Relaxed structures from a DFT study of Sn on Se's site in MgZn7Se8 (F-43m)

They can include metastable forms and reference structures, such as a clean host or a free molecule. Learned potentials proposed many of the starting structures, and made any amorphous part.

A periodic cell (Mg4Se31SnZn28, charge +4), relaxed in r2SCAN:
64
Lattice="0 11.4043 0 -11.4043 0 0 0 0 11.4043" pbc="T T T"
Zn -5.672 0.04 0.008
Zn -8.57 2.83 0.028
Zn -11.365 5.73 0.007
Mg -5.702 5.701 0.141
Zn -2.824 8.581 0.075
Zn -2.672 2.729 0.155
Zn -8.685 8.736 0.164
Se -4.261 1.449 1.41
Se -1.397 4.328 1.42
Se -9.957 7.138 1.412
Se -7.076 10.007 1.419
Se -1.421 9.979 1.445
Se -9.95 1.454 1.45
Se -7.178 4.223 1.475
Se -4.217 7.187 1.463
Zn -8.547 0.018 2.823
Zn -2.815 0.031 2.816
Zn -5.685 2.843 2.813
Zn -11.387 2.858 2.823
Zn -8.556 5.717 2.813
Zn -2.843 5.738 2.821
Zn -11.373 8.585 2.819
Zn -5.665 8.562 2.821
Se -1.395 1.437 4.248
Se -7.12 1.456 4.207
Se -4.214 4.25 4.23
Se -9.946 4.284 4.206
Se -7.15 7.189 4.23
Se -1.421 7.16 4.198
Se -9.964 10.005 4.248
Se -4.243 9.985 4.196
Zn -6.074 5.326 5.166
Zn -2.471 8.934 5.335
Zn -8.727 2.678 5.478
Zn -11.377 0.023 5.672
Mg -5.665 0.026 5.682
Zn -2.825 2.792 5.673
Mg -11.377 5.738 5.681
Zn -8.606 8.577 5.673
Se -9.965 1.438 7.114
Se -4.214 1.463 7.135
Se -1.417 4.22 7.093
Se -7.108 4.297 7.145
Se -9.938 7.189 7.134
Se -7.18 9.985 7.097
Se -1.385 10.018 7.143
Sn -5.268 6.139 8.065
Zn -8.551 0.039 8.526
Zn -2.84 0.037 8.524
Zn -5.716 2.684 8.533
Zn -11.366 2.85 8.525
Zn -8.726 5.683 8.537
Zn -11.365 8.566 8.522
Zn -2.315 5.346 8.929
Zn -6.056 9.088 8.932
Se -1.451 1.494 9.902
Se -4.297 4.295 9.883
Se -7.111 7.106 9.883
Se -9.91 9.955 9.904
Se -7.139 1.415 9.994
Se -9.989 4.258 9.997
Se -1.378 7.206 10.009
Se -4.202 10.025 10.009
Mg -11.386 0.02 11.361

A periodic cell (Mg4Se31SnZn28, charge -1, atomic moments summing to 0.6 μB), relaxed in r2SCAN:
64
Lattice="0 11.4043 0 -11.4043 0 0 0 0 11.4043" pbc="T T T"
Mg -11.399 0.004 0.007
Zn -2.851 2.822 0.028
Zn -8.538 2.866 0.018
Zn -0.004 5.707 0.005
Zn -8.582 8.552 0.029
Zn -5.697 11.401 0.007
Se -4.283 1.429 1.431
Se -7.131 4.273 1.449
Se -1.423 4.273 1.429
Se -9.976 7.12 1.431
Se -1.461 9.942 1.428
Se -7.131 9.98 1.43
Se -9.936 1.467 1.463
Se -4.246 7.157 1.451
Zn -2.85 0.006 2.817
Zn -5.702 2.854 2.849
Zn -8.549 5.702 2.849
Zn -11.397 8.553 2.818
Zn -8.544 0.003 2.857
Zn -11.4 2.86 2.856
Zn -2.842 5.717 2.857
Zn -5.687 8.56 2.858
Se -7.151 1.464 4.247
Se -9.939 4.252 4.246
Se -1.42 7.18 4.194
Se -4.223 9.984 4.194
Se -1.418 1.418 4.252
Se -4.264 4.264 4.272
Se -7.136 7.137 4.275
Se -9.984 9.985 4.253
Zn -11.386 0.016 5.7
Zn -8.57 2.834 5.7
Zn -2.841 2.825 5.704
Zn -5.789 5.608 5.711
Mg -0.025 5.714 5.694
Zn -8.576 8.562 5.706
Zn -2.814 8.59 5.682
Mg -5.689 11.378 5.694
Se -9.972 1.431 7.123
Se -1.368 4.143 7.137
Se -7.26 10.035 7.139
Se -1.376 10.028 7.123
Se -4.244 1.442 7.162
Se -7.178 4.226 7.167
Se -9.961 7.16 7.162
Sn -4.238 7.167 7.163
Zn -2.825 5.563 8.49
Zn -5.837 8.58 8.494
Zn -8.597 0.031 8.581
Zn -11.372 2.806 8.58
Zn -5.687 2.834 8.574
Zn -8.568 5.718 8.575
Zn -0.023 8.554 8.563
Zn -2.85 11.381 8.564
Se -7.135 1.426 9.996
Se -1.457 1.446 9.96
Se -4.223 4.184 9.982
Se -9.978 4.269 9.995
Se -1.424 7.096 9.975
Se -7.22 7.182 9.983
Se -9.958 9.946 9.961
Se -4.307 9.982 9.978
Mg -5.683 5.721 11.349
Zn -2.86 8.543 11.375

A periodic cell (Mg4Se31SnZn28, charge +1, atomic moments summing to 0.6 μB), relaxed in r2SCAN:
64
Lattice="0 11.4043 0 -11.4043 0 0 0 0 11.4043" pbc="T T T"
Zn -2.819 2.789 0.041
Zn -8.536 2.865 0.028
Mg -5.699 5.702 0.015
Zn -8.612 8.585 0.041
Se -4.282 1.4 1.405
Se -1.42 4.269 1.42
Se -9.999 7.12 1.406
Se -4.225 7.176 1.428
Se -7.133 9.982 1.423
Se -1.441 9.961 1.419
Se -9.927 1.476 1.467
Se -7.147 4.253 1.489
Zn -2.813 0.029 2.805
Zn -5.688 2.821 2.83
Zn -8.58 5.71 2.83
Zn -2.816 5.747 2.811
Zn -11.375 8.588 2.804
Zn -5.654 8.584 2.811
Zn -8.526 0.03 2.854
Zn -11.373 2.877 2.854
Se -1.403 1.445 4.25
Se -1.391 7.179 4.16
Se -9.956 9.996 4.248
Se -4.223 10.013 4.158
Se -7.14 1.477 4.258
Se -9.924 4.26 4.26
Se -4.229 4.287 4.266
Se -7.116 7.172 4.266
Zn -6.032 5.369 5.409
Zn -2.779 8.627 5.534
Zn -11.374 0.025 5.667
Zn -8.577 2.821 5.707
Zn -2.825 2.81 5.714
Mg -0.014 5.72 5.688
Zn -8.592 8.577 5.716
Mg -5.681 11.388 5.688
Se -9.976 1.425 7.13
Se -1.385 10.018 7.082
Se -4.236 1.448 7.152
Se -1.435 4.211 7.155
Se -7.149 4.252 7.185
Se -9.955 7.165 7.153
Se -7.19 9.968 7.154
Sn -4.09 7.314 7.273
Zn -0.008 8.578 8.521
Zn -2.824 11.396 8.522
Zn -8.583 0.01 8.573
Zn -11.39 2.821 8.572
Zn -5.679 2.793 8.575
Zn -8.608 5.722 8.575
Zn -2.818 5.462 8.702
Zn -5.941 8.588 8.705
Se -1.457 1.443 9.936
Se -1.438 7.123 9.938
Se -9.96 9.944 9.937
Se -4.276 9.962 9.939
Se -7.144 1.421 9.982
Se -4.275 4.14 10.041
Se -9.978 4.257 9.983
Se -7.261 7.126 10.041
Mg -11.378 0.024 11.397
Zn -0.009 5.675 11.389
Zn -2.832 8.566 11.385
Zn -5.728 11.389 11.389

A periodic cell (Mg4Se31SnZn28, charge +1, atomic moments summing to 1.7 μB), relaxed in r2SCAN:
64
Lattice="0 11.4043 0 -11.4043 0 0 0 0 11.4043" pbc="T T T"
Zn -5.726 0.02 0.021
Zn -8.555 2.844 0.009
Zn -2.837 2.824 0.024
Zn -11.382 5.676 0.02
Zn -8.58 8.565 0.025
Zn -2.847 8.554 0.03
Se -4.277 1.423 1.423
Se -7.159 4.243 1.449
Se -1.417 4.268 1.424
Se -9.979 7.123 1.423
Se -7.133 9.982 1.424
Se -9.941 1.459 1.454
Se -4.243 7.157 1.451
Se -1.449 9.952 1.456
Zn -8.56 0.007 2.844
Zn -2.833 0.018 2.825
Zn -11.393 2.84 2.844
Zn -5.725 2.827 2.824
Zn -8.574 5.676 2.824
Zn -2.856 5.693 2.82
Zn -5.707 8.543 2.821
Zn -11.382 8.567 2.825
Se -7.166 1.458 4.232
Se -9.944 4.236 4.233
Se -4.26 4.242 4.237
Se -7.159 7.141 4.239
Se -1.434 7.146 4.2
Se -4.256 9.969 4.201
Se -1.417 1.424 4.264
Se -9.978 9.984 4.263
Zn -5.856 5.543 5.532
Zn -2.678 8.724 5.53
Zn -11.384 0.017 5.681
Mg -5.7 0.013 5.692
Zn -8.576 2.826 5.681
Zn -2.85 2.819 5.691
Mg -11.39 5.703 5.692
Zn -8.585 8.55 5.691
Se -9.978 1.424 7.12
Se -7.155 4.247 7.131
Se -1.423 4.202 7.135
Sn -4.28 7.122 7.132
Se -7.202 9.979 7.135
Se -1.393 10.009 7.141
Se -4.242 1.458 7.152
Se -9.945 7.159 7.153
Zn -5.708 2.821 8.544
Zn -8.583 5.691 8.544
Zn -8.58 0.022 8.569
Zn -2.853 0.028 8.552
Zn -11.38 2.823 8.567
Zn -11.376 8.547 8.552
Zn -2.679 5.534 8.705
Zn -5.867 8.724 8.705
Se -1.453 1.461 9.946
Se -9.943 9.948 9.946
Se -7.134 1.427 9.978
Se -4.251 4.202 9.963
Se -9.975 4.266 9.98
Se -1.392 7.142 10.006
Se -7.202 7.152 9.963
Se -4.259 10.011 10.006
Mg -11.397 0.005 11.403
Mg -5.701 5.703 11.399

A periodic cell (Mg4Se31SnZn28, charge +3, atomic moments summing to 0.5 μB), relaxed in r2SCAN:
64
Lattice="0 11.4043 0 -11.4043 0 0 0 0 11.4043" pbc="T T T"
Zn -8.574 2.865 0.023
Zn -11.391 5.725 0.041
Mg -5.708 5.737 0.033
Zn -8.557 8.582 0.007
Zn -2.863 8.588 0.044
Zn -5.723 0.033 0.052
Zn -2.863 2.803 0.084
Se -1.409 4.261 1.411
Se -9.953 7.151 1.401
Se -7.128 9.986 1.438
Se -1.462 9.996 1.439
Se -4.285 1.425 1.498
Se -9.941 1.464 1.452
Se -7.178 4.282 1.464
Se -4.238 7.183 1.452
Zn -2.782 5.756 2.738
Zn -11.303 8.672 2.744
Zn -8.548 0.028 2.842
Zn -11.389 2.83 2.836
Zn -5.826 2.793 2.772
Zn -8.593 5.718 2.835
Zn -5.687 8.571 2.819
Zn -2.845 11.388 2.883
Se -1.306 7.164 4.086
Se -9.937 4.228 4.22
Se -1.429 1.439 4.271
Se -7.159 1.47 4.27
Se -4.225 4.416 4.332
Se -7.16 7.181 4.261
Se -4.237 9.91 4.254
Se -9.964 10.023 4.276
Zn -6.23 5.366 5.451
Zn -2.592 8.665 5.464
Mg -11.31 5.751 5.643
Mg -5.673 0.003 5.691
Zn -8.634 2.802 5.688
Zn -2.877 2.765 5.685
Zn -8.599 8.584 5.716
Zn -0.032 11.398 5.688
Sn -3.66 6.252 6.489
Se -10.05 1.436 7.128
Se -1.548 4.379 7.098
Se -7.2 10.008 7.138
Se -1.435 9.965 7.13
Se -4.254 1.469 7.161
Se -7.234 4.181 7.205
Se -9.942 7.185 7.165
Zn -2.86 0.019 8.525
Zn -11.373 8.579 8.539
Zn -8.614 0.039 8.572
Zn -5.738 2.762 8.57
Zn -8.602 5.733 8.557
Zn -11.334 2.806 8.661
Zn -6.058 8.935 8.901
Zn -2.589 5.36 9.094
Se -1.5 1.492 9.929
Se -7.174 7.146 9.948
Se -9.954 9.951 9.949
Se -7.163 1.418 10.011
Se -4.334 4.143 10.04
Se -9.991 4.317 9.994
Se -1.413 7.183 10.008
Se -4.26 10.031 10.002
Mg 0 0.039 11.38

A periodic cell (Mg4Se31SnZn28, charge +3, atomic moments summing to 0.5 μB), relaxed in r2SCAN:
64
Lattice="0 11.4043 0 -11.4043 0 0 0 0 11.4043" pbc="T T T"
Zn -5.82 0.081 0.081
Zn -2.84 2.771 0.056
Zn -11.323 5.584 0.081
Mg -5.707 5.697 0.054
Zn -8.634 8.564 0.056
Zn -2.838 8.566 0.104
Se -4.272 1.362 1.43
Se -9.938 1.466 1.445
Se -7.181 4.224 1.449
Se -1.453 4.279 1.421
Se -10.042 7.132 1.43
Se -7.125 9.951 1.421
Se -4.237 7.167 1.453
Se -1.441 9.963 1.455
Zn -8.547 0.022 2.825
Zn -5.72 2.813 2.808
Zn -11.382 2.857 2.825
Zn -8.591 5.684 2.808
Zn -2.852 5.732 2.839
Zn -5.673 8.552 2.839
Zn -0.03 8.566 2.868
Zn -2.838 11.374 2.868
Se -1.422 1.447 4.229
Se -7.16 1.462 4.229
Se -9.942 4.243 4.23
Se -4.251 4.251 4.226
Se -7.153 7.153 4.226
Se -9.957 9.982 4.229
Se -1.472 7.163 4.262
Se -4.24 9.932 4.262
Zn -6.04 5.364 5.329
Zn -11.301 0.103 5.583
Zn -2.607 8.797 5.593
Mg -5.684 0.033 5.677
Zn -2.855 2.812 5.669
Zn -8.548 2.855 5.674
Mg -11.371 5.72 5.676
Zn -8.592 8.549 5.669
Se -9.949 1.455 7.099
Se -4.234 1.471 7.14
Se -1.433 4.218 7.107
Se -7.125 4.279 7.145
Se -9.933 7.17 7.14
Se -7.186 9.971 7.107
Se -1.271 10.134 7.116
Sn -3.646 7.758 8.025
Zn -8.588 0.028 8.529
Zn -2.773 0.111 8.493
Zn -11.376 2.816 8.529
Zn -5.705 2.806 8.52
Zn -8.598 5.699 8.52
Zn -11.293 8.631 8.492
Zn -2.549 5.169 8.933
Zn -6.234 8.855 8.933
Se -7.134 1.416 9.946
Se -1.437 1.481 9.95
Se -9.988 4.27 9.946
Se -1.483 7.2 9.853
Se -4.204 9.921 9.854
Se -9.923 9.967 9.95
Se -4.315 4.136 10.04
Se -7.268 7.089 10.04
Mg -11.388 0.016 11.402
Zn -8.567 2.837 11.394

A periodic cell (Mg4Se31SnZn28, charge +3, atomic moments summing to 0.6 μB), relaxed in r2SCAN with forces of up to 0.11 eV/Å left:
64
Lattice="0 11.4043 0 -11.4043 0 0 0 0 11.4043" pbc="T T T"
Mg -0.011 0.027 -0.001
Zn -2.897 2.788 0.049
Zn -8.586 2.854 0.019
Mg -5.743 5.713 0.047
Zn -8.588 8.58 0.006
Zn -5.827 0.102 0.086
Zn -11.293 5.53 0.13
Zn -2.94 8.636 0.111
Se -1.489 4.273 1.416
Se -10.012 7.14 1.382
Se -7.172 9.987 1.439
Se -4.313 1.419 1.46
Se -9.975 1.476 1.462
Se -7.192 4.239 1.467
Se -4.278 7.174 1.463
Se -1.46 9.967 1.459
Zn -5.74 2.843 2.847
Zn -0.035 2.843 2.841
Zn -8.618 5.684 2.817
Zn -2.894 5.724 2.819
Zn -11.384 8.584 2.804
Zn -5.738 8.558 2.823
Zn -2.883 11.392 2.839
Zn -8.588 0.032 2.853
Se -7.181 1.463 4.244
Se -9.973 4.226 4.223
Se -1.389 7.114 4.152
Se -7.194 7.159 4.237
Se -4.274 9.927 4.24
Se -1.476 1.431 4.252
Se -4.274 4.285 4.262
Se -9.991 9.979 4.267
Zn -6.089 5.37 5.347
Zn -2.559 8.739 5.371
Zn -11.375 0.073 5.598
Mg -5.718 0.017 5.689
Zn -8.607 2.821 5.678
Zn -2.898 2.813 5.688
Mg -11.365 5.713 5.685
Zn -8.588 8.571 5.71
Se -9.987 1.387 7.11
Se -4.284 1.482 7.149
Se -1.419 4.19 7.093
Se -7.191 4.269 7.141
Se -7.155 9.941 7.148
Se -9.959 7.18 7.151
Se -1.461 10.047 7.172
Sn -3.494 7.795 7.816
Zn -11.368 2.796 8.53
Zn -5.769 2.809 8.525
Zn -8.595 5.736 8.545
Zn -11.329 8.603 8.516
Zn -8.577 11.384 8.544
Zn -2.894 0.146 8.592
Zn -5.942 8.761 8.83
Zn -2.473 5.092 8.962
Se -1.617 7.222 9.831
Se -9.994 4.275 9.941
Se -7.191 1.436 9.965
Se -1.461 1.508 9.957
Se -4.343 4.175 9.998
Se -7.214 7.138 9.987
Se -9.966 9.959 9.951
Se -4.295 10.107 10.05

A periodic cell (Mg4Se31SnZn28, charge +2, atomic moments summing to 1.2 μB), relaxed in r2SCAN:
64
Lattice="0 11.4043 0 -11.4043 0 0 0 0 11.4043" pbc="T T T"
Zn -5.728 0.037 0.043
Zn -2.848 2.827 0.034
Zn -8.577 2.858 0.006
Zn -11.377 5.699 0.031
Mg -5.701 5.715 0.028
Zn -8.587 8.572 0.039
Zn -2.862 8.577 0.042
Se -4.273 1.427 1.44
Se -1.427 4.288 1.413
Se -9.971 7.132 1.442
Se -7.136 9.99 1.431
Se -9.948 1.466 1.451
Se -7.161 4.238 1.45
Se -4.24 7.175 1.459
Se -1.44 9.955 1.457
Zn -8.564 0.023 2.841
Zn -2.811 0.027 2.83
Zn -5.732 2.826 2.827
Zn -11.397 2.857 2.826
Zn -8.569 5.664 2.828
Zn -2.851 5.712 2.818
Zn -11.373 8.582 2.835
Zn -5.707 8.562 2.816
Se -7.164 1.459 4.239
Se -9.943 4.237 4.235
Se -4.248 4.24 4.228
Se -1.422 7.151 4.202
Se -4.252 9.966 4.22
Se -1.406 1.437 4.268
Se -7.125 7.143 4.27
Se -9.961 9.989 4.273
Zn -5.887 5.44 5.513
Zn -2.595 8.772 5.504
Zn -11.37 0.027 5.677
Mg -5.693 0.032 5.698
Zn -8.58 2.821 5.678
Zn -2.864 2.809 5.683
Mg -11.366 5.724 5.685
Zn -8.583 8.553 5.698
Sn -4.55 7.395 6.891
Se -9.959 1.413 7.127
Se -7.172 4.239 7.149
Se -1.439 4.233 7.114
Se -1.375 10.028 7.147
Se -4.231 1.458 7.165
Se -9.936 7.168 7.159
Se -7.144 9.937 7.151
Zn -5.718 2.808 8.534
Zn -11.365 8.562 8.534
Zn -8.563 0.015 8.589
Zn -2.831 0.036 8.557
Zn -11.37 2.825 8.552
Zn -8.59 5.7 8.555
Zn -2.509 5.36 8.892
Zn -5.888 8.755 8.862
Se -1.455 1.486 9.942
Se -9.941 9.945 9.944
Se -7.131 1.435 9.989
Se -4.279 4.221 9.954
Se -9.993 4.284 9.975
Se -7.215 7.136 9.998
Se -1.416 7.168 9.984
Se -4.245 10.047 10.03
Mg -11.398 0.017 11.394

A periodic cell (Mg4Se31SnZn28, charge +2, atomic moments summing to 1.2 μB), relaxed in r2SCAN:
64
Lattice="0 11.4043 0 -11.4043 0 0 0 0 11.4043" pbc="T T T"
Mg -11.396 0.008 0.001
Zn -5.747 0.012 0.025
Zn -8.554 2.849 0.024
Zn -2.835 2.812 0.032
Zn -11.391 5.657 0.026
Mg -5.706 5.698 0.003
Zn -2.855 8.547 0.034
Zn -8.591 8.568 0.032
Se -4.28 1.407 1.413
Se -1.427 4.262 1.434
Se -9.995 7.123 1.413
Se -4.248 7.155 1.446
Se -1.458 9.945 1.442
Se -7.141 9.976 1.434
Se -9.942 1.461 1.46
Se -7.156 4.247 1.462
Zn -2.829 0.017 2.814
Zn -5.713 2.821 2.817
Zn -8.582 5.69 2.818
Zn -2.853 5.714 2.811
Zn -11.386 8.573 2.814
Zn -5.689 8.55 2.811
Zn -8.558 0.022 2.859
Zn -11.382 2.844 2.859
Se -7.16 1.473 4.24
Se -9.931 4.243 4.239
Se -1.424 7.142 4.191
Se -4.261 9.979 4.191
Se -1.43 1.428 4.263
Se -4.246 4.263 4.26
Se -7.139 7.156 4.261
Se -9.975 9.974 4.262
Zn -6.056 5.345 5.367
Zn -2.638 8.765 5.445
Zn -11.383 0.02 5.657
Mg -5.703 0.017 5.687
Zn -8.586 2.818 5.696
Zn -2.849 2.806 5.714
Mg -11.386 5.701 5.687
Zn -8.597 8.553 5.714
Se -9.991 1.413 7.119
Se -1.41 4.189 7.127
Se -7.216 9.993 7.127
Se -1.404 10 7.144
Se -4.249 1.45 7.158
Se -7.15 4.252 7.168
Se -9.953 7.155 7.158
Sn -3.979 7.426 7.441
Zn -8.592 0.026 8.573
Zn -2.854 0.036 8.556
Zn -11.378 2.812 8.573
Zn -5.695 2.805 8.564
Zn -8.598 5.707 8.565
Zn -11.368 8.55 8.556
Zn -2.659 5.416 8.738
Zn -5.989 8.746 8.739
Se -1.459 1.456 9.946
Se -9.948 9.945 9.946
Se -7.14 1.423 9.98
Se -4.266 4.186 9.986
Se -9.981 4.263 9.981
Se -7.218 7.137 9.985
Se -1.426 7.138 9.975
Se -4.265 9.977 9.975

A periodic cell (Mg8Se63SnZn56, charge -2), relaxed in r2SCAN:
128
Lattice="-11.4043 0 11.4043 0 11.4043 11.4043 -11.4043 11.4043 0" pbc="T T T"
Zn -0.008 2.855 2.852
Zn -8.554 11.402 2.854
Se -4.284 4.268 4.268
Se -7.136 7.12 4.269
Se -9.979 9.979 4.268
Se -12.83 12.83 4.267
Zn -2.863 2.834 5.699
Zn -5.713 5.692 5.693
Zn -8.572 8.544 5.7
Zn -11.393 11.42 5.717
Mg -5.703 11.405 5.7
Zn -8.568 14.244 5.716
Se -7.138 4.267 7.122
Se -4.283 7.122 7.121
Se -12.781 10.029 7.117
Se -9.98 12.829 7.141
Se -9.962 7.154 7.155
Se -7.168 9.939 7.155
Se -15.655 12.848 7.155
Se -12.87 15.642 7.154
Zn -5.709 2.833 8.543
Zn -8.575 5.699 8.545
Zn -2.855 5.695 8.551
Zn -11.444 8.554 8.553
Zn -5.712 8.552 8.553
Zn -14.257 11.369 8.553
Zn -8.561 11.405 8.561
Zn -11.408 14.25 8.56
Se -7.167 7.151 9.942
Se -9.948 9.941 9.943
Se -12.865 12.859 9.945
Se -15.656 15.64 9.939
Se -9.983 4.265 9.98
Se -12.79 7.111 10.017
Se -15.695 10.031 10.03
Se -4.282 9.974 9.973
Se -18.545 12.83 9.98
Se -7.133 12.82 9.977
Se -9.987 15.674 9.976
Se -12.836 18.526 9.974
Zn -8.557 2.853 11.401
Zn -11.396 5.722 11.414
Zn -14.256 8.554 11.364
Zn -8.562 8.559 11.404
Zn -17.096 11.42 11.419
Mg -11.406 11.399 11.4
Zn -5.717 11.404 11.406
Mg -0.007 11.4 11.401
Zn -14.25 14.248 11.401
Zn -2.865 14.23 11.416
Zn -8.551 14.259 11.398
Mg -17.111 17.1 11.41
Zn -11.407 17.093 11.403
Zn -14.264 19.953 11.411
Zn -8.586 19.953 11.42
Se -12.831 4.267 12.828
Se -9.981 7.138 12.828
Se -15.654 7.156 12.846
Se -18.543 9.979 12.832
Se -7.136 9.973 12.825
Se -15.67 12.829 12.829
Se -4.295 12.826 12.826
Se -12.832 15.67 12.821
Se -9.984 18.512 12.828
Se -12.864 21.351 12.85
Se -12.864 9.942 12.859
Se -21.357 12.857 12.86
Se -9.945 12.862 12.857
Se -18.574 15.641 12.859
Se -7.155 15.651 12.852
Se -15.654 18.559 12.859
Zn -14.265 5.7 14.236
Zn -8.569 5.721 14.243
Zn -17.11 8.544 14.236
Zn -11.405 8.56 14.246
Zn -14.248 11.403 14.244
Zn -2.867 11.418 14.231
Zn -17.098 14.242 14.242
Zn -5.721 14.244 14.245
Zn -8.563 17.089 14.244
Zn -11.394 19.95 14.23
Zn -8.554 11.403 14.252
Zn -11.406 14.254 14.251
Zn -14.257 17.101 14.276
Zn -17.113 19.955 14.281
Se -12.867 7.153 15.641
Se -15.653 9.94 15.639
Se -18.569 12.856 15.647
Se -21.356 15.642 15.643
Se -15.684 15.626 15.625
Se -9.953 15.647 15.649
Se -18.579 18.521 15.634
Se -12.814 18.57 15.576
Se -15.634 21.392 15.58
Se -9.983 9.975 15.672
Se -12.829 12.82 15.669
Se -7.155 12.848 15.653
Zn -14.257 8.552 17.097
Zn -11.404 11.403 17.09
Zn -8.563 14.243 17.087
Zn -14.255 14.279 17.097
Mg -22.804 17.102 17.103
Zn -17.096 17.108 17.111
Mg -11.459 17.105 17.107
Zn -19.931 19.957 17.101
Zn -14.256 19.953 17.088
Mg -17.103 22.746 17.111
Se -12.835 9.974 18.525
Se -9.984 12.826 18.511
Se -18.586 15.628 18.53
Sn -15.681 18.551 18.541
Se -15.652 12.861 18.558
Se -12.819 15.578 18.573
Se -21.354 18.561 18.559
Se -18.636 21.396 18.581
Zn -11.4 8.549 19.949
Zn -8.583 11.42 19.944
Zn -11.394 14.23 19.944
Zn -14.263 17.086 19.943
Zn -14.263 11.414 19.95
Zn -17.111 14.282 19.955
Zn -19.934 17.105 19.954
Zn -17.131 19.961 19.964
Se -12.861 12.848 21.352
Se -15.636 15.578 21.391
Se -18.643 18.576 21.403
Se -21.368 21.353 21.351
Mg -17.101 17.11 22.746

A periodic cell (Mg8Se63SnZn56, atomic moments summing to 1.2 μB), relaxed in r2SCAN with forces of up to 0.12 eV/Å left:
128
Lattice="-11.4043 0 11.4043 0 11.4043 11.4043 -11.4043 11.4043 0" pbc="T T T"
Zn -2.82 2.803 0.04
Zn -8.566 8.557 0.018
Zn -2.817 0.056 2.795
Zn -2.851 5.697 2.845
Zn -5.701 8.546 2.849
Zn -11.39 8.564 2.843
Se -4.28 4.271 4.27
Se -7.134 7.124 4.273
Se -9.964 9.985 4.267
Se -12.81 12.846 4.263
Mg -5.711 0.014 5.699
Zn -2.85 2.85 5.687
Zn -5.705 5.702 5.697
Mg -0.006 5.692 5.697
Zn -8.562 8.55 5.697
Zn -2.854 8.547 5.699
Zn -11.388 11.42 5.686
Mg -5.703 11.391 5.703
Zn -8.568 14.236 5.693
Se -7.131 4.277 7.124
Se -4.281 7.123 7.127
Se -12.82 9.998 7.103
Se -9.981 12.828 7.132
Se -9.957 7.158 7.151
Se -7.17 9.937 7.158
Se -15.642 12.862 7.155
Se -12.864 15.639 7.159
Zn -5.698 2.858 8.543
Zn -8.559 5.708 8.545
Zn -2.853 5.702 8.548
Zn -11.438 8.526 8.539
Zn -14.23 11.423 8.535
Zn -8.576 11.38 8.549
Zn -8.573 0.025 8.559
Zn -11.383 2.829 8.567
Zn -5.708 8.551 8.552
Zn -0.004 8.55 8.551
Zn -2.849 11.403 8.559
Zn -5.709 14.212 8.577
Zn -11.408 14.256 8.555
Zn -8.568 17.106 8.556
Zn -17.22 8.694 8.662
Se -7.166 7.159 9.943
Se -9.977 9.926 9.93
Se -15.644 15.645 9.944
Se -9.968 4.275 9.979
Se -12.827 7.089 9.987
Se -15.65 10.001 10
Se -4.281 9.973 9.978
Se -18.522 12.831 9.976
Se -7.163 12.801 9.981
Se -12.852 12.864 9.954
Se -9.979 15.673 9.982
Se -12.83 18.525 9.977
Zn -8.543 2.862 11.398
Zn -11.394 5.711 11.403
Mg -5.702 5.701 11.399
Zn -14.234 8.517 11.402
Zn -8.57 8.553 11.388
Zn -2.848 8.56 11.4
Mg -22.785 11.396 11.401
Zn -17.102 11.421 11.415
Mg -11.404 11.391 11.409
Zn -5.715 11.396 11.4
Zn -8.561 14.248 11.411
Zn -14.247 14.263 11.403
Zn -11.408 17.103 11.403
Mg -5.698 17.086 11.412
Se -12.818 4.274 12.833
Se -9.976 7.128 12.831
Se -18.525 9.975 12.828
Se -7.151 9.973 12.817
Se -15.666 12.829 12.833
Se -4.299 12.827 12.827
Se -12.829 15.683 12.837
Se -9.982 18.523 12.832
Se -15.652 7.151 12.86
Se -12.865 9.933 12.861
Se -21.335 12.867 12.857
Se -9.958 12.858 12.868
Se -18.554 15.647 12.868
Se -7.182 15.647 12.868
Se -15.645 18.566 12.858
Se -12.849 21.35 12.851
Zn -11.383 2.868 14.243
Zn -8.555 5.713 14.238
Zn -5.696 8.569 14.229
Zn -19.944 11.415 14.245
Zn -17.1 14.246 14.248
Zn -11.408 8.548 14.256
Zn -14.251 11.391 14.257
Zn -8.559 11.406 14.257
Zn -11.405 14.257 14.263
Zn -5.717 14.258 14.255
Zn -14.235 17.14 14.257
Zn -8.568 17.1 14.268
Se -15.674 21.459 15.541
Se -12.867 7.152 15.647
Se -15.652 9.936 15.646
Se -7.178 12.872 15.648
Se -21.335 15.652 15.648
Se -12.865 18.605 15.646
Se -9.979 9.966 15.679
Se -12.83 12.815 15.678
Se -18.557 12.86 15.65
Se -15.644 15.651 15.669
Se -9.976 15.664 15.663
Se -18.537 18.54 15.657
Zn -17.211 16.974 16.998
Zn -14.324 20.104 17.001
Zn -8.565 8.536 17.103
Zn -11.406 11.394 17.105
Zn -14.23 14.234 17.137
Zn -8.567 14.269 17.099
Mg -11.454 17.112 17.13
Se -12.835 9.969 18.533
Se -9.978 12.825 18.523
Se -15.656 12.847 18.57
Se -18.55 15.643 18.554
Se -12.842 15.601 18.598
Sn -15.625 18.523 18.567
Se -21.354 18.551 18.565
Se -18.605 21.38 18.551
Zn -14.315 16.966 20.042
Se -21.342 21.336 21.345
Se -12.849 12.84 21.358
Se -15.674 15.531 21.443
Se -18.579 18.551 21.371
